First-principles data

Formula, System, Functional, Remark, Result
bare Ir(111), "band of the bend of IrH bonded to 9 Ir (the lower in wavenumber of 2 such; one mode per cell) at the reacting site after the step H2O → OH* + H* (H2O dissociates at a bond to H), 1.0 nm² cell", DFT (PBEsol), not checked against measurements; the product may have lower forms, IR intensity per cell from the dynamic dipole normal to the surface 0.0 km/mol
clean (110) surface of molybdenum, "band of the in-plane vibration of H bonded to three Mo (mixed with the up-and-down vibration of H bonded to three Mo; the 3rd highest in wavenumber of 3 such; 2 modes per cell) at the reacting site before the step SiH2* → SiH* + H* (earlier: SiH4 dissociates at its bond to H, then the fragment gives H to the face), 1.1 nm² surface cell", r²SCAN+rVV10, not checked against measurements, IR intensity per cell from the dynamic dipole normal to the surface 0.3 km/mol
bare silicon (001) surface with a 2×1 reconstruction, "band of the scissor of SiH2 bonded to Cl and Ge (one mode per cell) at the reacting site after the step SiH3Cl(g) → SiH2Cl* + H* (at the two atoms of one dimer (bare Si and bare Ge)), 2.4 nm² surface cell", rev-vdW-DF2, not checked against measurements; the product may have lower forms, IR intensity per cell from the dynamic dipole normal to the surface 27 km/mol
clean (0001) surface of cobalt, "band of the C-N stretch of NH bonded to C and two Co (one mode per cell) at the reacting site after the step aniline → NHPh* + H* (aniline dissociates at a bond to H), 0.8 nm² surface cell", r²SCAN+rVV10, not checked against measurements; the product may have lower forms, IR intensity per cell from the dynamic dipole normal to the surface 1.0 km/mol
α-cristobalite SiO2(101) surface with 4.9 single silanol groups per nm², "band of the O-H stretch of hydrogen-bonded OH bonded to Si (one mode per cell) at the reacting site before the step Hf-O-H* + Zr(NMe2)4 → Hf-O-Zr(NMe2)3* + HNMe2 (earlier: HfCl4 binds at O-H and loses Cl as HCl, then H2O replaces the grafted group's Cl with OH, releasing HCl (three times)), 1.6 nm² surface cell", r²SCAN+rVV10, not checked against measurements, IR intensity per cell from the dynamic dipole normal to the surface 250 km/mol
bare Si0.25Ge0.75(001)-2×1, "band of the antisymmetric As-H stretch of AsH2 bonded to Si (one mode per cell) at the reacting site after the step AsH3(g) → AsH2* + H* (at the two atoms of one dimer (bare Si and bare Si)), 2.5 nm² surface cell", r²SCAN+rVV10, not checked against measurements; the product may have lower forms, IR intensity per cell from the dynamic dipole normal to the surface 2.6 km/mol
amorphous InGaZnO4 slab bearing 6.9 OH per square nanometer of surface, "band of the O-H stretch of hydrogen-bonded OH bonded to Ga and In (one mode per cell) at the reacting site after the step O-SiH2(NEt2)* + H2O → O-SiH2(OH)* + HNEt2 (earlier: SiH2(NEt2)2 binds at O-H and loses NEt2 as HNEt2), 1.2 nm² surface cell", DFT (PBEsol), "not checked against measurements; one small patch, and a learned potential made the glass; the product may have lower forms; rough, from few k-points", "infrared band strength per cell, summed over the two in-plane axes 2700 km/mol"
OH-terminated α-Al2O3(0001) with 15.3 bridging OH nm⁻², "band of the bend of OH bonded to two Al (mixed with the Si-O stretch of O bonded to two Al and Si; the 2nd highest in wavenumber of 3 such; one mode per cell) at the reacting site before the step O-SiMe3* + AlMe3 → O-AlMe2* + SiMe4 (earlier: SiMe3(NMe2) binds at O-H and loses NMe2 as HNMe2), 1.4 nm² surface cell", DFT (PBEsol), not checked against measurements, IR intensity per cell from the dynamic dipole normal to the surface 24 km/mol
"hydroxylated m-HfO2(-111) surface (OH coverage: 2.3 nm⁻² terminal, 2.3 nm⁻² bridging)", "band of the torsion of OH bonded to Hf (mixed with the Hf-O stretch of OH bonded to Hf; one mode per cell) at the reacting site before the step O-H* + InMe3 → O-InMe2* + CH4, 1.3 nm² surface cell", r²SCAN+rVV10, not checked against measurements, IR intensity per cell from the dynamic dipole normal to the surface 61 km/mol
bare Cu(111), "band of the bend of CH bonded to two C and Cu (the 8th highest in wavenumber of 8 such; one mode per cell) at the reacting site after the step RuCp2 → Ru(C5H5)* + C5H5*, 0.9 nm² cell", rev-vdW-DF2, not checked against measurements; the product may have lower forms, IR intensity per cell from the dynamic dipole normal to the surface 0.0 km/mol
bare W(110), "band of the Mo-Cl stretch of Cl bonded to Mo (one mode per cell) at the reacting site before the step MoO2Cl* → MoO2* + Cl* (earlier: MoO2Cl2 dissociates at its bond to Cl), 1.1 nm² cell", DFT (PBEsol), "not checked against measurements; other bonds also changed, which the equation doesn't show", IR intensity per cell from the dynamic dipole normal to the surface 34 km/mol
"NH2/NH-terminated β-Si3N4(0001) (6.0 NH2 nm⁻², 6.0 NH nm⁻²)", "band of the C-C stretch of CH2 bonded to C and Si (mixed with the rock of CH3 bonded to C; C-C stretch of CH3 bonded to C; the lower in wavenumber of 2 such; one mode per cell) at the reacting site after the step N-H* + Si(nPr)Cl3 → N-Si(nPr)Cl2* + HCl, 1.5 nm² surface cell", DFT (PBEsol), "not checked against measurements; the product may have lower forms; rough, from few k-points", "infrared band strength per cell, summed over the two in-plane axes 23 km/mol"
"(110) face of zinc-blende ZnS covered with one H2S per outermost zinc atom, with one in three molecules dissociated into SH and H", "band of the S-H stretch of weakly hydrogen-bonded SH2 bonded to Zn (the lower in wavenumber of 2 such; one mode per cell) at the reacting site before the step S-H* + MoO2Cl2 → S-MoO2Cl* + HCl, 1.2 nm² surface cell", DFT (PBEsol), "not checked against measurements; rough, from few k-points", "infrared band strength per cell, summed over the two in-plane axes 5000 km/mol"
"Si0.5Ge0.5(100), dimers OH-terminated on Si and H-terminated on Ge, alternating sides along the row", "band of the Si-O stretch of OH bonded to Si (mixed with the bend of OH bonded to Si; motion of the slab's own bonds; the higher in wavenumber of 2 such; one mode per cell) at the reacting site before the step O-H* + Hf(NMe2)4 → O-Hf(NMe2)3* + HNMe2, 1.2 nm² surface cell", rev-vdW-DF2, not checked against measurements; one random arrangement of the alloy, IR intensity per cell from the dynamic dipole normal to the surface 2.0 km/mol
4H-SiC(0001) slab with one H adsorbed on every first-layer Si atom, "band of the antisymmetric Hf-N stretch of N bonded to two C and Hf (mixed with the rock of CH3 bonded to N; symmetric N-C stretch of CH3 bonded to N; 2 modes per cell) at the reacting site after the step Si-H* + Hf(NMe2)4 → Si-Hf(NMe2)3* + HNMe2, 1.0 nm² surface cell", rev-vdW-DF2, not checked against measurements; the product may have lower forms, IR intensity per cell from the dynamic dipole normal to the surface 0.0 km/mol
"Ru(0001) with 0.25 ML of O in hcp hollows, (2×2)", "band of the bend of CH bonded to two C and Pt (mixed with the C-C stretch of CH bonded to two C and Pt; the 3rd highest in wavenumber of 7 such; 2 modes per cell) at the reacting site after the step Pt(MeCp)Me3 → Pt(MeCp)Me2* + Me*, 1.0 nm² surface cell", rev-vdW-DF2, not checked against measurements; the product may have lower forms, IR intensity per cell from the dynamic dipole normal to the surface 1.4 km/mol
clean GaN(10-10), "band of the antisymmetric Ga-N stretch of N bonded to three Ga and Hf (mixed with the symmetric Hf-N stretch of N bonded to three Ga and Hf; the highest in wavenumber of 3 such; one mode per cell) at the reacting site after the step HfCl4 → HfCl3* + Cl*, 1.0 nm² surface cell", DFT (PBEsol), "not checked against measurements; the product may have lower forms; rough, from few k-points", "infrared band strength per cell, summed over the two in-plane axes 350 km/mol"
"ZrO2(-111) (monoclinic, clean surface)", "band of the rock of CH3 bonded to N (mixed with the antisymmetric N-C stretch of CH3 bonded to N; the 2nd highest in wavenumber of 3 such; 3 modes per cell) at the reacting site after the step SiMe3(NMe2) → SiMe3* + NMe2*, 1.3 nm² surface cell", DFT (PBEsol), not checked against measurements; the product may have lower forms, IR intensity per cell from the dynamic dipole normal to the surface 3.8 km/mol
"(NH2 + H)/AlN(10-10) at full coverage (one NH2 atop each surface Al, one H atop each surface N)", "band of the antisymmetric N-H stretch of NH2 bonded to Hf (2 modes per cell) at the reacting site before the step N-H* + N-Hf(NH2)3* → (N)2Hf(NH2)2* + NH3 (earlier: HfCl4 binds at N-H and loses Cl as HCl, then NH3 replaces the grafted group's Cl with NH2, releasing HCl (three times)), 0.9 nm² surface cell", r²SCAN+rVV10, not checked against measurements, IR intensity per cell from the dynamic dipole normal to the surface 1.9 km/mol
Ge(100)-(2×1) surface made up of H–Ge–Ge–SH dimers with all SH groups on one side of the row, "band of the antisymmetric N-C stretch of CH3 bonded to N (3 modes per cell) at the reacting site after the step S-H* + Hf(NMe2)4 → S-Hf(NMe2)3* + HNMe2, 1.3 nm² surface cell", DFT (PBEsol), "not checked against measurements; the product may have lower forms; rough, from few k-points", "infrared band strength per cell, summed over the two in-plane axes 100 km/mol"